First-principles data

- La3 N1 Sb1 [P4/mbm, No. 127]: r²SCAN+rVV10 bare conduction-electron plasma energy Ep 4.13 eV, minimum Drude plasma frequency over polarization directions 3.82 eV, lowest plasmon frequency 8.05 eV, plasmonic quality factor −ε1/ε2 at 633 nm 0.45, opaque-surface solar absorptance α_sol 46 %, light transmittance τv of a 10 nm layer 69 %
- Ba8IrPt2Au [Cmmm]: r2SCAN Fermi-level density of states g(EF) in the presence of SOC 0.35 per eV per atom
- In2 Sn1 Te4 Th1 [P2/m, No. 10]: r²SCAN with spin–orbit coupling valence-band spin splitting 0.00 meV, coefficient α of the SOC-induced valence-band spin splitting 0.00 eV Å, conduction band spin-splitting energy 0.00 meV, conduction band spin splitting parameter αc 0.00 eV Å
- Mg2TaPt9 [P4/mmm]: r2SCAN EFG tensor eigenvalue Vzz for Mg 0.12 ×10²¹ V/m², asymmetry parameter of the electric field gradient at Mg 0.00, Mg quadrupolar coupling magnitude 0.587 MHz, highest nuclear quadrupole resonance frequency of magnesium 0.176 MHz, EFG tensor eigenvalue Vzz for Ta -3.14 ×10²¹ V/m², asymmetry parameter of the electric field gradient at Ta 0.00
- Cu2 La1 N1 Sn1 [Cmcm, No. 63]: r2SCAN real part of the dielectric function at 633 nm 5.5, ε″(633 nm) 14
- Au2 Fe1 Pd5 [I4/mmm, No. 139]: r2SCAN absorptive part of the interband relative permittivity at 3 eV 12, absorptive part of the interband relative permittivity at 5 eV 5.0
- C1 Ca2 Ru2 Si2 [C2/m, No. 12]: r2SCAN Ca 3d partial density of states at the Fermi level per eV per Ca atom 0.28, Ru 4d partial density of states at the Fermi level per eV per Ru atom 0.47, Si 3p partial density of states at the Fermi level per eV per Si atom 0.24, C 2p partial density of states at the Fermi level per eV per C atom 0.18
- Fe1 Ni2 O24 P6 Ti3 [R3, No. 146]: r²SCAN+U magnetization M 0.00 μB/atom
- Cu1 Ga2 Li1 Te4 [I-4, No. 82]: r²SCAN+rVV10 mn* parallel to the (001) plane 0.24 m_e, effective electron mass in the c direction 0.30 m_e
- Au1 C1 Cu1 Sc2 [P4/mmm, No. 123]: r2SCAN lightness in the CIE L*a*b* color space 76, colour parameter a* -3, CIELAB b* 2, chroma C* 4
- Ba1 Cu2 Se6 Te2 [P-1, No. 2]: r²SCAN+rVV10 average Ba Bader charge 1.48 e, average Cu Bader charge 0.53 e, average Te Bader charge 0.36 e, average Se Bader charge -0.54 e
- Ag2 Mg1 Pd6 [P42/mnm, No. 136]: r2SCAN atomic volume 15.5 Å3/atom
- In1 Sc2 Zn3 [Fmmm, No. 69]: r2SCAN DOS at the Fermi level 0.50 per eV per atom
- Cu2Au7Ga2 [C2/m]: r2SCAN DOS at the Fermi level 0.32 per eV per atom
- F6 Ni1 Rb1 Rh1 [P312, No. 149]: r²SCAN+U saturation magnetisation μ_0M_s 0.16 T
- Au1 O6 Pt2 Zn1 [Cmmm, No. 65]: r2SCAN volume-normalized absorption cross section of a small nanosphere in water (400–700 nm) 4.2 μm²/μm³, volume-normalized absorption cross section of a small nanosphere in water (700–1350 nm) 4.9 μm²/μm³